At the r²SCAN level, the Σ11 (554)/(-1-18)[1-10] asymmetric tilt grain boundary in bcc Ta (remark: may depend on the cell's size) shows a radius of the largest interstitial hole, to the nearest nucleus of 2.14 Å.

According to r²SCAN on r²SCAN+rVV10 geometries, the reaction Si-C + H2 → Si-H + H-C of one molecule with one Si-C bond in SiOCN (amorphous, 11 at% H, model formula Si₄₀O₄₀N₁₈C₁₀H₁₄) (for one 1.98 Å Si–C bond selected for low product energy, attacked Si coordinated by 3 O and 1 C, leaving C by 2 H and 2 Si, at 101°, 102° and 140° to the breaking bond) (remark: not checked against measurements; the glass is a bond-switching model) has an energy of the molecule beside the bond before it reacts (relative to the free gas and the empty glass) of -0.05 eV.

At the rev-vdW-DF2//r²SCAN+rVV10 level, the etch step (*Si)SiCl3 + HCl(g) → *SiH + SiCl4(g) (HCl breaking the last Si-Si back bond; once the site has reacted with 2 Cl2; Ge in place of one of the site's Si neighbours) on Cl-terminated Si(100)-(2×1), one Cl per dimer atom (cell area 1.18 nm²) (remark: r2SCAN+rVV10 missed its lab check on barriers; a barrierless path may exist; a higher saddle may lie on the way; a lower path may exist; includes the strain of a crowded layer; other bonds change too; the saddle covers only a later part of the step; the saddle covers only part of the step) shows a reverse barrier (from the adsorbed products) of 2.98 eV.

According to transition-state theory on ωB97M-V//r²SCAN+rVV10, tetrakis(dimethylamido)hafnium adsorbed on a full inhibitor layer of butyltrihydroxysilane (bound by Si(nBu)(OH)3 + H* → SiC4H11O2* + H2O; 2.8 per nm²) on amorphous SiO₂ surface with an OH density of 4.1 nm⁻² (supercell area of 1.45 nm²) (remark: not checked against measurements; one patch of a glass that a learned potential made; the slab has a lower form; with estimated vibrations) has a Arrhenius activation energy of molecular desorption (250 °C) of 1.47 eV, a log10 of the rate constant of molecular desorption in s⁻¹ (150 °C) of 4.8, a log10 of the rate constant of molecular desorption in s⁻¹ (250 °C) of 8.2 and a log10 of the rate constant of molecular desorption in s⁻¹ (350 °C) of 10.4.

At the r²SCAN level, a silicon divacancy in 4H-silicon carbide (first defect on the hexagonal (h) and second on the cubic (k) Si site, net magnetic moment 6 μB at q = -2 and 5 μB at q = -3, not the lowest-energy form but a metastable one at q = -2 and -3) (remark: the same atoms are lower as another defect; the pair isn't bound at some charges) shows a mass-weighted displacement ΔQ between the charge states (-2/-3) of 0.64 amu^½ Å and a largest displacement of an atom between the charge states (-2/-3) of 0.05 Å.

According to r²SCAN, an O atom (bonded to 1 In, 1 Ga and 1 Zn; to 2 In, 1 Ga and 1 Zn without the defect; 3.75 Å from the defect) at interstitial H (charge +1; as a hydroxyl; nearest metals Ga at 2.3 Å, Ga at 2.4 Å, Ga at 2.6 Å, Zn at 2.7 Å and In at 2.7 Å) in amorphous indium gallium zinc oxide with an atomic ratio of In:Ga:Zn = 2:2:1 (remark: such values missed their lab check; a learned potential made the glass) has a quadrupole coupling C_Q of ¹⁷O of 5.16 MHz and a field-gradient asymmetry η of 0.38.

According to rev-vdW-DF2//r²SCAN+rVV10, the reaction Sc* + AlCl3(g) → [1 Al in Sc's place]* + ScCl3(g) at a top Sc atom (originally bonded to 5 O) on pristine bixbyite Sc₂O₃(111) surface (cell area 1.67 nm²) (remark: not checked against measurements) has a reaction energy of the conversion of 0.55 eV.

At the HSE06 level, an adatom of Se on free-standing monolayer 2H-MoSe2 shows a most stable charge with Fermi level in mid gap of 0.00 e and an only stable charge of 0.00 e.